We ran PBE0-D3(BJ)//ωB97X-D3(BJ) on the gas-phase ligand exchange Ir(hfac)(CO)2 + Si2H6 → IrH(CO)2 + CF3C(O)CHC(CF3)OSiH2SiH3 (hfac: hexafluoroacetylacetonate) (remark: not checked against measurements; DFT didn't confirm the whole path; part of the path wasn't followed, so the barrier may be higher) and found that its transition-state enthalpy at 298 K (relative to the separated reactants, singlet path, step 1 of 2) is 59.0 kJ/mol.

We ran hybrid DFT (HSE06) on interstitial carbon close to the interface of nitridated SiO2 on the polar faces of 4H-SiC (5.9 Å into the 4H-SiC from interface 1, the Si face, (0001), of 4H-SiC against nitrided SiO2, bonded to 1 C + 2 Si at charge +2, bonded to 1 C + 3 Si at charge -2) (remark: one site in one model; its rebonding leaves an atom further out short of a bond) and found that its net spin moment (charge state -1) is 1 μB, its length of the C atom's shortest bond, to C (charge state -1) is 1.406 Å, its intrinsic atomic orbital (IAO) charge of the C atom (charge state -1) is -0.70 e and its largest Hirshfeld spin of one atom, on C (charge state -1) is 0.36 μB.

We ran rev-vdW-DF2 on the reaction H2* → 2 H* on Si-terminated NiSi2(111) precovered with 13.0 Ni per nm² (supercell area of 1.15 nm²) (remark: not checked against measurements) and found that its reaction energy (each species adsorbed separately) is 0.25 eV.

When the Y–La complex (Y_Al–La_Al) in corundum (Al2O3) (charge +2, spin 1, about C1 symmetry, nucleus: Y with 9 O at 2.03 to 2.83 Å, part of the defect, 6.12 Å from the atom with the most spin) is calculated with r²SCAN on HSE06 geometries, the net spin on the atom (in its Voronoi cell) is -0.005 electrons.

We ran hybrid DFT (HSE06) on the Zr–F complex (Zr_La–F_O) in hexagonal La2O3 (P-3m1) (global-minimum configuration found for each charge state) (remark: the supercell may bias an open shell's anisotropy; a charge isn't stable at this strain; not checked against measurements) and found that its transition level above the valence band top at +2% biaxial strain in the (001) plane (+1/0) is 4.484 eV.

We ran DD-r²SCAN on the H–S complex (H_i–S_O) in m-HfO2 (on O bonded to 3 Hf at 2.08 Å on average, magnetization 0 μB per cell at charge +1 and 1 μB per cell at charge 0) (remark: one charge is never the lowest (negative U); the host also self-traps holes; such values missed their lab check) and found that its emission width at 0 K (hole capture at charge 0) is 0.53 eV.

We ran DFT-PBEsol on the band of the O-H stretch of hydrogen-bonded OH bonded to Si (one mode per cell) at the reacting site after the step O-H* + Hf(OEt)4 → O-Hf(OEt)3* + EtOH on α-cristobalite SiO2(101) surface with 4.9 single silanol groups per nm² (1.6 nm² surface cell) (remark: the product may have lower forms) and found that its mean length of the stretching bonds is 1.022 Å.

We ran DFT (r2SCAN) on a Si-for-B substitution (Si_B) in hexagonal zirconium boride (ZrB2) (P6/mmm) and found that its Bader charge of Si is 0.71 e, its magnetic moment of Si is 0 μB, its relaxation volume is 8.7 Å³ and its shortest Si-B distance is 1.97 Å.

When a near-interfacial V_O center in the SiO2 (amorphous)/β-Ga2O3(-201) stack (5.1 Å into the amorphous SiO2 from interface 1, total charge 0, reaction: Si-Si + H2O → Si-OH + H-Si) is calculated with r²SCAN+rVV10 (remark: one path at one site in one model; an end point may not be fully relaxed; not checked against measurements), the energy of the initial state relative to the neutral site alone and H2O in the gas is -0.04 eV and the energy of the transition state relative to the neutral site alone and H2O in the gas is 1.21 eV.

We ran r²SCAN+rVV10//rev-vdW-DF2 on the reaction Ni(tmeda)* → Ni(CH3N(CH2)CH2CH2N(CH3)CH3)* + H* on Al-terminated Ni2Al3(10-11) (tmeda: tetramethylethylenediamine) (remark: this method puts whole depositions too far uphill) and found that its reaction energy (each species adsorbed separately) is -0.30 eV.

When a Ga atom (bonded to 4 O at 1.82 to 1.88 Å) (the higher in coupling of 2 such) in amorphous gallium-zinc oxide (1:1 Ga:Zn) (defect-free quenched configuration #7) is calculated with HSE06 on r²SCAN geometries (remark: such values missed their lab check; a learned potential made the glass), the quadrupole coupling C_Q of ⁷¹Ga is 25.1 MHz.

When Re migration by the interstitial mechanism in RuSi (Pm-3m) is calculated with RPBE on r²SCAN geometries (remark: not checked against measurements), the migration barrier (in all three dimensions) is 1.14 eV, the solution energy at the highest saddle (against bulk Re) is 8.31 eV, the energy of the true interstitial above the lowest form, where it takes a host atom's site is 0.76 eV and the migration barrier as a true interstitial, never resting on a host atom's site is 0.39 eV.